| compound | space group | case | functional | result |
|---|---|---|---|---|
| AsTe2 | No. 164 | (10-11) slab, t_film = 15.0 Å | PBEsol+D3(BJ) | work function φ 4.58 eV |
| TiCoScSi2 | No. 12 | - | MACE-MPA-0 (machine-learned potential) | formation enthalpy -0.80 eV atom⁻¹ |